Formula & Case & Functional & Remark & Oxygen-17 quadrupolar coupling C_Q [MHz] & Electric field gradient asymmetry parameter \\
\hline
low-density amorphous structure of InGaZnO$_{4}$ at 4.75 grams per cubic centimetre & O atom (bonded to 1 In, 1 Ga and 1 Zn; to 3 In and 1 Zn without the defect; 3.37 Å from the defect) at interstitial H (charge -1; as a hydroxyl; nearest metals Zn at 2.3 Å, In at 2.6 Å, In at 2.7 Å, In at 2.8 Å and Ga at 2.9 Å) & r2SCAN meta-GGA & such values missed their lab check; a learned potential made the glass; metals trap two of the electrons, and in HSE06 such forms are almost never as stable as charge +1; includes a lasting rearrangement of the glass & -5.17 & 0.71 \\